First-principles data

gallium monophosphide (GaP) (space group No. 166), +1.5% (0001) biaxial strain, out-of-plane dimension fixed / PBE / strain energy per atom 5.245 meV/atom / mean in-plane stress σ_∥ (positive = tensile) 2.499 GPa
SnGeSi10 (space group Cm), -3% biaxial strain in the (100) plane, other dimensions held / PBE (remark: doubtful) / electron effective mass 0.30 m₀
InMgBiH6 (space group P3m1) / r2SCAN / volumetric mass density 4.306 g/cc / mean NN distance 1.871 Å / a 5.751 Å / length of lattice vector c 4.768 Å / ⟨d⟩ from the In site to its 12 NNs 2.844 Å
BaSnO2Se (space group P4/mmm) / PBE (remark: without LO-TO splitting) / highest-frequency Γ mode without LO–TO splitting 359 cm-1
PtSeTe (space group P3m1), at 1 GPa / vdW-DF2 (remark: doubtful: it relaxed to a cell whose proportions differ from the given one's by over 8%; without LO-TO splitting) / highest-frequency Γ mode without LO–TO splitting 175 cm-1
GaAlP2 (space group P-4m2) / RPBE+D3 / hole effective mass (harmonic mean over directions) 0.290 m₀
TaPtSe2Te2 (space group Pm) / PBE+D3(BJ) / V/N 23.2 Å³ per atom
Mn2ZrTiO6 (space group No. 146), +1.5% (0001) biaxial strain, out-of-plane dimension fixed / LAK / highest spin magnetic moment among all atomic sites 4.455 Bohr magnetons
Y2InGaO6 (space group No. 146), pressure: 8 GPa / WC / electron effective mass 0.35 m₀
Hf2Ta3O10 (space group C2/m), on the lattice of Hf2Zr3O10 / PBEsol / mean NN distance 2.122 Å / ⟨d⟩ from the Ta site to its 8 NNs 2.181 Å
cubic SrSnO3 (space group Pm-3m), +2% uniaxial strain along [001], other dimensions held / rev-vdW-DF2 / strain energy per atom 4.340 meV/atom / uniaxial normal stress (compression negative) 4.804 GPa
LiPb2LaTi4O12 (space group No. 139) / LDA / volumetric mass density 6.826 g/cc / mean NN distance 2.078 Å / a 5.453 Å / length of lattice vector c 15.44 Å / ⟨d⟩ from the Pb site to its 12 NNs 2.759 Å
ordered Ge0.375Si0.625 (space group No. 25) / B3LYP / computed direct band gap 1.850 eV
RuFe (space group No. 166) / PBEsol (remark: not the ground state) / DOS within ~0.2 eV of E_F 1.337 states/eV per atom / mean magnitude of the group velocity on the Fermi surface 3.787 10⁵ m/s / spin polarization near the Fermi level -4.04 % / highest spin magnetic moment among all atomic sites 1.559 Bohr magnetons / energy relative to the Cmmm phase -133.5 meV/atom
ordered GeS0.5Se1.5 (space group No. 156) / LDA (remark: without LO-TO splitting) / highest-frequency Γ mode without LO–TO splitting 354 cm-1
SnSi2GeO8 (space group C2), +1.2% uniaxial strain along [010] / PET-OMat-S (machine-learned potential) (remark: without LO-TO splitting) / highest-frequency Γ mode without LO–TO splitting 1060 cm-1
Ru3Ge2 (space group No. 187) / PET-OMat-S (machine-learned potential) / heat of formation 0.09 eV/atom
Al3As2P (space group No. 156) / LDA / electron effective mass 0.31 m₀
MgZnSnGeO6 (space group R3), at 2 GPa / HSE06@PBE / computed energy gap 4.24 eV
Sr2ZrTiO6 (space group No. 87) / optB86b-vdW (remark: doubtful: it includes the strain energy of another functional's geometry) / heat of formation -3.48 eV/atom
La2CoP2Se (space group No. 187) / PBEsol / V/N 29.6 Å³ per atom
Cs2MoZnF6 (space group No. 225) / PBE / lowest zone-center optical phonon frequency (negative if imaginary) -66.45 cm-1
InSb (space group Fm-3m), on the lattice of InAs / r2SCAN / DOS within ~0.2 eV of E_F 0.471 states/eV per atom / mean magnitude of the group velocity on the Fermi surface 11.11 10⁵ m/s
InGaAlP3 (space group No. 156) / PET-OMat-S (machine-learned potential) / heat of formation -0.40 eV/atom